When the gas-phase dissociative ionization e⁻ + BCl3(OH2) → BCl2(OH2) + Cl⁺ + 2 e⁻ is calculated with B2GP-PLYP-D3(BJ)//ωB97X-D3(BJ) (remark: not checked against measurements), the thermochemical threshold energy at 0 K is 17.79 eV.

When the S⁺ + F⁻ ion-pair channel in gas-phase electron–SF collisions is calculated with ωB97M-V//ωB97X-D3(BJ) (remark: not checked against measurements), the thermochemical threshold energy at 0 K is 10.79 eV.

We ran transition-state theory on ωB97M-V//r2SCAN+rVV10 on MoOF4 adsorbed on methyl-terminated amorphous SiO2 with residual OH (2.8 Si-CH3 and 1.4 OH per nm²), a model of SiOCH (lateral cell area: 1.45 nm²) (remark: not checked against measurements; one patch of a glass that a learned potential made; the slab may have a lower form) and found that its Arrhenius activation energy of molecular desorption (250 °C) is 0.79 eV, its log10 of the rate constant of molecular desorption in s⁻¹ (150 °C) is 7.6, its log10 of the rate constant of molecular desorption in s⁻¹ (250 °C) is 9.5, its log10 of the rate constant of molecular desorption in s⁻¹ (350 °C) is 10.7 and its log10 of the rate constant of molecular desorption in s⁻¹ (450 °C) is 11.5.

We ran ωB97M-V//ωB97X-D3(BJ) on OH neutral loss (RuO2(OH)⁻ → RuO2⁻, gas phase) (remark: not checked against measurements) and found that its dissociation energy at 0 K is 3.67 eV.

We ran HSE06 on r2SCAN geometries on an O atom (bonded to 3 Ga; 3.41 Å from the defect) at interstitial H (charge -1; as H on metal; nearest metals Ga at 1.6 Å, Ga at 2.4 Å, Ga at 2.9 Å, Ga at 3.0 Å and Zn at 3.1 Å) in a-GaZnO (Ga:Zn = 5:1) (remark: such values missed their lab check; a learned potential made the glass; usually not the lowest form at this charge) and found that its quadrupole coupling C_Q of ¹⁷O is 6.57 MHz.

When a freestanding 1.06 nm (110) film of AlIr (Pm-3m) (5 layers of atoms, upper face decorated with ordered fluorine adatoms at an areal density of 7.9 nm⁻²) is calculated with RPBE on rescaled r2SCAN geometries (remark: not checked against measurements), the adsorption energy per F atom (against ½ F2, negative if bound, without zero-point energy) is -3.15 eV.

When Pca2₁ Hf0.5Zr0.5O2 with 3.12% Ca on cation sites, compensated by vacancies on 1.56% of O sites (polar-phase (111) in-plane lattice, ε∥ = +1%, this phase in its lowest-energy epitaxial orientation, single quasirandom Zr16Hf15CaO63 supercell) is calculated with r2SCAN+rVV10 (remark: not checked against measurements), the shortest edge of the pseudocubic cell is 5.069 Å, the middle edge of the pseudocubic cell is 5.099 Å and the longest edge of the pseudocubic cell is 5.274 Å.

We ran r2SCAN+rVV10 on the reaction O-H* + Si(OEt)4 → O-Si(OEt)3* + EtOH (first ligand exchange) on amorphous InGaZnO4 with 6.9 OH per nm² (1.16 nm² cell) (remark: a more strongly bound state lies off this path; one patch of a glass that a learned potential made) and found that its zero-point correction to the activation barrier (from the adsorbed state) is -0.08 eV and its zero-point correction to the adsorption energy before reaction is 0.00 eV.

We ran transition-state theory on rev-vdW-DF2//r2SCAN+rVV10 on the reaction [C6H5N]H* + Hf(NMe2)4 → [C6H5N]Hf(NMe2)3* + HNMe2 (Hf(NMe2)4 = tetrakis(dimethylamido)hafnium) at a full inhibitor layer of aniline (bound by aniline + OH* → C6H6N* + H2O; 4.2 per nm²), less one molecule per cell, on a-HfO2 slab with 6.7 surface OH per nm² (1.19 nm² supercell, gas pressure 10 Pa) (remark: not checked against measurements; one patch of a glass that a learned potential made; with estimated vibrations) and found that its log10 of the net rate per site in s⁻¹, ignoring competing reactions (150 °C) is -12.9, its log10 of the net rate per site in s⁻¹, ignoring competing reactions (250 °C) is -11.8 and its log10 of the net rate per site in s⁻¹, ignoring competing reactions (350 °C) is -11.1.

When the reaction CH3CH2CH2CH2* → CH3CH2CH2CH* + H* on tetragonal WSi2(112) is calculated with non-spin-polarized r2SCAN+rVV10//rev-vdW-DF2 (remark: the same calculation in rev-vdW-DF2 missed its lab check; these minima needn't be the lowest), the forward barrier from the local minimum just before the transition state is 1.453 eV and the reverse barrier from the local minimum just after the transition state is 0.110 eV.

We ran optB88-vdW//rev-vdW-DF2 on splitting of Al(CH3)3Cl* into Al(CH3)2Cl* + CH3* on the mixed aluminum/rhodium-terminated RhAl(110) surface (remark: this method puts whole depositions too far uphill; a pose with a barely broken bond is lower) and found that its reaction energy (each species adsorbed separately) is -0.65 eV.

When the reaction CH2C(O)CHC(C)O* → CH2C(O)CHCO* + C* on Ru(0001) is calculated with harmonic transition-state theory on r2SCAN+rVV10//rev-vdW-DF2 (remark: the same calculation in rev-vdW-DF2 missed its lab check on barriers), the log10 of the forward rate constant in s⁻¹ (200 °C) is 4.1, the log10 of the forward rate constant in s⁻¹ (300 °C) is 5.8, the log10 of the forward rate constant in s⁻¹ (400 °C) is 6.9 and the log10 of the backward rate constant in s⁻¹ (300 °C, per site at unit coverages) is 0.8.

When P on Si's site next to interstitial H in HfSiO4 (I41/amd) (charge 0, Cs symmetry, local vibrational mode: the 2nd highest of 6, a bend or wag of H across its bond to P) is calculated with HSE06 at r2SCAN's lattice, the harmonic wavenumber is 1526 cm-1.

When the reaction Ru(EtCp)* + H2 → RuH(EtCp)* + H* (with that H on an atom that held the fragment) on a-TiO2 (4.1 OH/nm²) after the reaction O-H* + Ru(EtCp)2 → O-Ru(EtCp)* + EtCpH (lateral cell area: 1.46 nm²) is calculated with rev-vdW-DF2//r2SCAN+rVV10 (remark: not checked against measurements; one patch of a glass that a learned potential made), the transition-state energy (relative to the separated reactants) is 0.38 eV and the reaction energy (from the separated reactants to the adsorbed products) is -0.51 eV.

When the second transition state in the aqueous cleavage of the Si-O bond of SiH(OSiH3)2-OSiH3 (a cluster model of hydrogen silsesquioxane) by HF with H3O⁺ (3 further explicit waters, etchant at 1 mol/L, its parts already together, associative path; at this point: Si-O breaks) is calculated with B3LYP-D4/C-PCM, the Si-O distance (bond to the leaving group) is 2.255 Å and the magnitude of the imaginary frequency is 58 cm-1.

We ran harmonic transition-state theory on RPBE//rev-vdW-DF2 on CH2NH2(ads) → CH2NH(ads) + H(ads) on Al-terminated γ-TiAl(110) and found that its log10 of the forward rate constant in s⁻¹ (200 °C) is 1.8, its log10 of the forward rate constant in s⁻¹ (300 °C) is 3.7, its log10 of the forward rate constant in s⁻¹ (400 °C) is 5.1 and its log10 of the backward rate constant in s⁻¹ (300 °C, per site at unit coverages) is 3.9.